First-principles data

Within HSE06 hybrid DFT, a P$_{i}$ center in CdTe (cadmium(II) telluride) is found to have a shortest P–Te separation, defect charge +3 of 2.55 angstrom, a shortest P–Cd separation, defect charge +1 of 2.47 angstrom, a shortest P–Te separation, defect charge 0 of 2.45 angstrom and a shortest P–Cd separation, defect charge -1 of 2.46 angstrom.